Simulation summary

| crystal | space group | case | theory | result |
|---|---|---|---|---|
| Te2V | - | isolated sheet, same cell size and shape as WTe2 | PBE | mean distance to the nearest neighbour 2.709 Å; height between the outermost atoms 3.533 Å; mean distance from the V site to its 6 nearest neighbours 2.709 Å |
| AlNbO4 | Pnc2 | -2.25% biaxial strain in the (100) plane, other dimensions held | PBEsol | mean distance to the nearest neighbour 1.858 Å; shortest distance from Al to its first shell of neighbours 1.822 Å; longest distance from Al to its first shell of neighbours 1.971 Å |